monoclinic HfO₂ (#14), tin–fluorine defect pair (Sn_Hf–F_O), charge +1, on the O site with 3 Hf at 2.04 to 2.14 Å, atom: Sn with 6 O at 2.03 to 2.26 Å and 1 F at 2.35 Å, part of the defect; r2SCAN ΔSCF (remark: such values missed their lab check, which had only other elements); core-level Sn 3d binding-energy shift (relative to Sn on Hf's site at charge 0): 0.50 eV; initial-state part of the Sn 3d shift (relative to Sn on Hf's site at charge 0): 0.48 eV; final-state (screening) part of the Sn 3d shift (relative to Sn on Hf's site at charge 0): 0.02 eV
polar Pca2₁ phase of ZrO₂ with 6.25 cat.% Y and 6.25 cat.% Ta, cell and ions relaxed to zero stress, single Zr₂₈Y₂Ta₂O₆₄ SQS cell, single-domain state, 1 along the long axis, 3 along P measured from the fluorite phase; r2SCAN (remark: not checked against measurements); elastic constant C44: 84 GPa; elastic constant C55: 81 GPa; elastic constant C66: 118 GPa
B2 NiAl, vacancy on the aluminum sublattice; RPBE (remark: not checked against measurements); isotropic principal value of the elastic dipole (positive if it expands the crystal): -5.2 eV
SiCl₂ on Ru/Si-terminated RuSi(110) (CsCl prototype); RPBE//rev-vdW-DF2 (remark: the same calculation in rev-vdW-DF2 missed its lab check); adsorption energy (negative if bound): -1.82 eV; formation energy (against HCl(g), SiH4(g) and H2(g)): -1.90 eV